Simulation summary

[DFT (LDA)] silver gallium telluride [P-4m2]: calculated band gap Eg = 0.00 eV [measured: AgGaTe2 (chalcopyrite, I-42d): band gap = 1.31 eV (300 K, direct)]